DFT-r2SCAN gives layered hexagonal (held flat) AlN with Sb on 8.33% of the cation sites (stress-free, one quasi-random Al44Sb4N48 cell) (remark: not checked against measurements) an energy relative to the wurtzite phase of 308.8 meV per formula unit.
r²SCAN+rVV10 predicts that Mg-substituted ZnS in the zinc blende structure, with a Mg cation site fraction of 25% (stress-free, Zn36Mg12S48 SQS supercell, one configuration) (remark: not checked against measurements) has an energy relative to the wurtzite phase of 0.0 meV per formula unit.
HSE06 on r²SCAN+rVV10 geometries gives Li+Al co-substituted rocksalt ZnO (cation-site fractions: 16.7% Li, 16.7% Al) (stress-free, Zn32Li8Al8O48 SQS supercell, one configuration) (remark: the same calculation in r2SCAN+rVV10 missed its lab check) an energy relative to the wurtzite phase of 116.2 meV per formula unit.
HSE06 on r²SCAN+rVV10 geometries predicts that As-doped layered hexagonal Al0.75Sc0.25N, held flat, with As on 4.17% of anion sites (stress-free, Al36Sc12N46As2 SQS supercell, one configuration) (remark: not checked against measurements) has an energy relative to the wurtzite phase of 206.1 meV per formula unit.